First-principles data

cyclo[CCCHCH(O)CHCH] adsorbed on Ir(100) was studied in r2SCAN+rVV10//rev-vdW-DF2 (remark: the same calculation in rev-vdW-DF2 missed its lab check), where its formation energy taking H2O(g), CH4(g) and H2(g) as reference states equals 6.53 eV.